First-principles data

polar orthorhombic HfO2 (Pca21), (Sc_Hf–F_O) defect complex, charge +1, spin 1/2, on the O site with 3 Hf at a mean 2.10 Å, about C1 symmetry, nucleus: Sc with 6 O at 2.08 to 2.27 Å and 1 F at 2.15 Å, part of the defect, 2.27 Å from the atom with the most spin by PBEsol on HSE06 geometries (remark: a lower, rearranged state exists; the electron may be partly the host's own) -> local spin population from Voronoi analysis -0.006 electrons
a free-standing (001) film of 6 cation layers cut from monoclinic (P21/c) ZrO2, 2×1 cell, bare, doped with 2 N for O and 1 O vacancy per 54 Å² cell, dopants in the second cation layer by LDA on r²SCAN+rVV10 geometries (remark: the same calculation in r2SCAN+rVV10 missed its lab check; includes a move of the O vacancy to the surface; the doped film is only metastable with the dopants in the middle) -> seg. energy w.r.t. film centre (negative = favourable) -0.248 eV per N
shorted capacitor of wurtzite Al0.67Sc0.33N (0001) on Pt(111) and under Au(111), 8 cation planes thick, ordered alloy with zigzag chains of the rarer cation, fcc Pt and fcc Au strained to fit the film, abrupt single-domain model, at the top electrode by PBEsol on r²SCAN+rVV10 geometries (remark: the same calculation in r2SCAN+rVV10 missed its lab check; includes any change in the interface's bonding) -> switching-induced shift of the electron injection barrier (P away from minus toward the electrode) 0.75 eV
reaction cyclo[CH2CH2CH2CH2CH2]* → cyclo[CH2CH2CH2CH2CH]* + H* on Si-terminated Mo5Si3(110) by harmonic transition-state theory on r²SCAN+rVV10//rev-vdW-DF2 (remark: the same calculation in rev-vdW-DF2 missed its lab check on barriers) -> log10 of the forward rate coefficient in s⁻¹ at 200 °C 2.2, log10 of the forward rate coefficient in s⁻¹ at 300 °C 3.8, log10 of the forward rate coefficient in s⁻¹ at 400 °C 4.9, log10 of the reverse rate constant in s⁻¹ at 300 °C, per site at unit coverages 1.9, reactive sticking coefficient at 300 °C (log10) -8.0
the reaction MoOCl4(g) + 7 SiHCl3(g) → MoSi2(s) + 4 SiCl4(g) + SiCl3OH(g) + 6 HCl(g) by RPBE//rev-vdW-DF2 (remark: this method missed its lab check, putting depositions too far uphill) -> electronic contribution to the reaction energy 0.44 eV, reaction Gibbs energy at 200 °C with all gaseous species at partial pressures of 1 bar -1.01 eV, reaction Gibbs energy at 300 °C with all gaseous species at partial pressures of 1 bar -1.31 eV, reaction Gibbs energy at 400 °C with all gaseous species at partial pressures of 1 bar -1.61 eV
perovskite BaZrO3 with 2 N for O and 1 O vacancy in 8 formula units, lowest arrangement found, stress-free, space group Pm, pseudocubic axes a ≤ b ≤ c by r²SCAN+rVV10 (remark: this method missed its lab check; functionals disagree on whether it's polar) -> soft-mode frequency (E ∥ a) 131 cm^-1, frequency of the soft mode polarized along b 209 cm^-1, c-axis soft-mode frequency 103 cm^-1, soft-mode fraction of the ionic dielectric constant along a 0.17, soft-mode fraction of the ionic dielectric constant along b 0.19, fraction of the c-axis ionic permittivity due to the soft mode 0.33
cod adsorbed on Al/Cu-terminated η2-CuAl(001) (axes b < c < a), cod: 1,5-cyclooctadiene by detailed balance with unit sticking on optB88-vdW//rev-vdW-DF2 (remark: the same calculation in rev-vdW-DF2 missed its lab check on binding energies) -> lg(k_des/s⁻¹) at T = 200 °C 1.9, lg(k_des/s⁻¹) at T = 300 °C 4.7, lg(k_des/s⁻¹) at T = 400 °C 6.6
adsorbed F atom on ZrSi2(021) with Si termination, axes c < a < b, the most weakly bound atom of an adsorbed layer of 4.9 F atoms/nm² (3 per cell), with the others left on the surface, most stable site by rev-vdW-DF2 -> F height above the topmost atoms of the clean surface 1.70 Å, F–Si nearest-neighbour distance 1.65 Å, d(F–F) to the nearest other atom of the adlayer 4.41 Å, q_Bader(F) -0.86 e
a-InGaO (In:Ga = 1:2), O atom (neighbours In at 2.08 Å (which has 5 O), In at 2.09 Å (5 O), In at 2.15 Å (5 O)), defect-free, quenched sample 3, 1 eV broadening, energy scale calibrated to ZnO's measured peak by LAK with a full core hole on r²SCAN geometries (remark: not checked against measurements; a learned potential made the glass) -> oxygen K-edge photoabsorption cross section at peak 1 of 4 1.04 Mb, oxygen K-edge photoabsorption cross section at peak 2 of 4 0.59 Mb, oxygen K-edge X-ray absorption cross section at peak 3 of 4 0.63 Mb, O K-edge absorption cross section at the 4th of 4 peaks 0.38 Mb
gas-phase protolysis of the titanium complex Ti(CH3CH(CH3)O)4 by HI to give Ti(CH3CH(CH3)O)3I + CH3CH(CH3)OH by transition-state theory with Eckart tunneling on r²SCAN-D4//ωB97X-D3(BJ) (remark: the same calculation in ωB97M-V missed its lab check on rates; overstated, as the saddle lies below the reactants; another path may be far faster) -> log10 of the bimolecular rate constant in cm³/(molecule·s) at 100 °C (high-pressure limit) -9.8, log10 of the bimolecular rate constant in cm³/(molecule·s) at 200 °C (high-pressure limit) -10.4, log10 of the bimolecular rate constant in cm³/(molecule·s) at 300 °C (high-pressure limit) -10.9, log10 of the bimolecular rate constant in cm³/(molecule·s) at 400 °C (high-pressure limit) -11.3
hexagonal La2O3, (F_O–Al_La) defect complex, charge +1, on the O site with 6 La at 2.73 Å, atom: O with 1 Al at 1.80 Å and 3 La at 2.53 to 2.69 Å, 1.8 Å from the defect by HSE06 ΔSCF on r²SCAN geometries (remark: such values missed their lab check) -> oxygen 1s core-electron binding energy minus its value at the same site in the defect-free lattice 0.52 eV, O 1s core-level shift with respect to the site-averaged pristine bulk value 0.65 eV
AlSb (F-43m), in shear on (111) along [-1-12], other stresses relaxed by r2SCAN -> lowest phonon frequency at 28% shear strain (small-supercell wavevectors, translational modes excluded, negative if imaginary) 0.74 THz
a-InZnO (In:Zn = 5:1), In atom (bonded to 6 O; 3.75 Å from the defect) at an O vacancy with one H 2.3 Å away (charge -1; as H on metal; the missing O was bonded to 1 In and 2 Zn; the metals nearest to the vacant site are Zn at 1.5 Å, Zn at 1.6 Å, In at 1.8 Å, In at 3.0 Å and In at 3.7 Å) by r2SCAN (remark: such values missed their lab check, which had only other elements; a learned potential made the glass; it may ionize in a larger cell; metals trap two of the electrons, and in HSE06 such forms are almost never as stable as charge +1) -> nuclear quadrupole interaction constant C_Q(¹¹⁵In) 173 MHz, quadrupolar asymmetry parameter ηQ 0.68
InSb, Au_i center by DD-RSH-CAM -> r_min(Au–Sb), charge state q = +1 2.80 Å
Hf0.5Zr0.5O2:(Zn,W) in the polar Pca2₁ phase, on 6.25% and 6.25% of cation sites respectively, stress-free, one quasi-random Hf14Zr14Zn2W2O64 cell, uniform polarization reversal with the polar and spacer layers swapping roles by r2SCAN (remark: not checked against measurements) -> ΔE(reversed − initial), same dopant site occupancy 7.2 meV per formula unit, Psp (half the switching charge along c) 50.2 μC/cm2
amorphous In-Ga-Zn oxide (In:Ga:Zn = 2:1:3), O atom (neighbours Ga at 1.85 Å (which has 4 O), Zn at 1.93 Å (4 O), Zn at 1.98 Å (4 O); 2.48 Å from the defect) at an O vacancy holding one H (charge -1; as H on metal; the missing O was bonded to 2 In and 1 Ga; nearest metals In at 1.9 Å, Ga at 1.9 Å, In at 2.4 Å, Zn at 2.6 Å and Zn at 3.3 Å) by r²SCAN ΔSCF (remark: not checked against measurements; a learned potential made the glass; it may ionize in a larger cell; metals trap two of the electrons, and in HSE06 such forms are almost never as stable as charge +1; without the cell's charged background, about 0.2 eV higher per unit of positive charge) -> ΔEB(O 1s) with respect to the pristine-film O average -0.09 eV
aqueous [GeCl(OH)(H2O)], trigonal pyramidal, singlet by B3LYP-D4/C-PCM with 12 explicit outer waters -> mean length of the Ge–Cl bonds 2.354 Å, mean bond length ⟨Ge–OH⟩ 1.878 Å, average Ge–OH₂ bond length 2.104 Å, number of hydrogen bonds donated to outer-sphere water molecules 3, number of hydrogen bonds accepted from outer-sphere water molecules 3
Si dangling bond with three N back-bonds plus an added H atom near the interface between Si3N4 and the polar faces of Al0.25Ga0.75N, 1.0 Å into the amorphous Si3N4 from interface 2, the N face, (000-1), of Al0.25Ga0.75N against Si3N4 by r2SCAN (remark: one site in one model; this method missed its lab check) -> Si-H bond length, charge state 0 1.477 Å, silicon–hydrogen harmonic stretching wavenumber, charge state 0 2228 cm^-1, anharmonic Si-H stretch wavenumber, charge state 0 2158 cm^-1, harmonic Si-D stretch wavenumber at charge state 0 1603 cm^-1, ν_anh(Si-D), charge 0 1566 cm^-1
AlCu3 (Pmmn), freestanding 0.39-nm-thick (010)-oriented thin film, with the a axis shorter than b, 3 atomic layers, both faces Al/Cu-terminated by r2SCAN (remark: not checked against measurements) -> energy per atom relative to the bulk crystal at 0 K (excess atoms referenced to Al metal) 0.599 eV/atom, 0 K surface excess energy per nominal area with a metallic Al reservoir for off-stoichiometric atoms 1.54 J/m²
missing O atom with added H near the Al2O3-on-Ga-terminated-GaAs(001) interface, 0.1 Å into the amorphous Al2O3 from interface 1, the upper cation-terminated (001) face of GaAs against Al2O3 by r2SCAN (remark: one site in one model; includes a wider rearrangement of the stack; a lower structure may be missing; its depth differs with its charge; not checked against measurements) -> binding energy of H relative to an interstitial H 5.5 Å into the amorphous Al2O3, EF at the valence-band maximum of GaAs (positive = bound) 0.32 eV, Eb (>0 bound) vs. interstitial H at 5.5 Å in a-Al2O3, EF at mid-gap of GaAs 0.32 eV
(111) facet of CaF2, ligand transfer F* + Hacac → acac* + HF, which hands acac to a top Ca atom (originally bonded to 7 F), 1.52 nm² cell by HSE06-D3(BJ)//r²SCAN+rVV10 (remark: r2SCAN+rVV10 missed its lab check on barriers; a lower path may exist) -> activation barrier relative to the adsorbed state 0.75 eV, ETS relative to the separated reactants -0.15 eV, reverse activation barrier relative to the adsorbed products 0.11 eV, overall energy barrier, desorption included (largest energy rise from any state to any later state) 1.33 eV
gaseous CHFBr, name: bromofluoromethyl radical by binary-encounter-Bethe (BEB) theory on G0W0 levels//ωB97X-D3(BJ) (remark: not checked against measurements) -> total electron impact ionisation cross-section at 10 eV 0.0523 Å², total electron impact ionisation cross-section at 12 eV 0.255 Å², total electron impact ionisation cross-section at 15 eV 1.11 Å², total electron impact ionisation cross-section at 20 eV 2.58 Å², total electron impact ionisation cross-section at 30 eV 4.84 Å², total electron impact ionisation cross-section at 50 eV 6.80 Å²
the reaction Al(CH3)2Cl2* → Al(CH3)2Cl* + Cl* on Al/Ru-terminated RuAl(110) by harmonic transition-state theory on r²SCAN+rVV10//rev-vdW-DF2 (remark: the same calculation in rev-vdW-DF2 missed its lab check on barriers; no saddle was found on the path; the slab's lower magnetic state isn't used; further bonds break past the saddle) -> log10 of the reverse rate constant in s⁻¹ at 300 °C, per site at unit coverages 9.7
vacant W site on the (110) surface of C11b-phase WSi2 with mixed Si/W termination, ideal cut by PBEsol + transition-state theory with r²SCAN vibrations (remark: the same calculation in r2SCAN missed its lab check on pure metals' adatoms; this ideal face wouldn't be stable in equilibrium) -> log10 D_defect (cm²/s) at 300 °C, ∥ [-110] -20.7